Calculated properties

OFR2 gives Mn₅Co (No. 189) a formation enthalpy of 0.04 eV/atom. PBEsol predicts that MoAs (No. 187) has a resistivity ρ at 300 K of 13.5 μΩ-cm. optB88-vdW gives RuPt (No. 123) (sheared by +1.8% between the [100] and [001] axes) a DOS within ~0.2 eV of EF of 1.457 states/eV per atom, a ⟨vF⟩ of 4.511 10⁵ m/s, an E_strain of 2.932 meV atom⁻¹ and a shearing stress (τ) of 3.427 GPa. PBEsol gives TiIr₂Au (No. 123) (fixed TiIr₂Cu cell) a ρλ perpendicular to the c-axis of 9.404 10⁻¹⁶ Ω m² and a ρ0 × λ (∥ c) of 11.96 10⁻¹⁶ Ω m².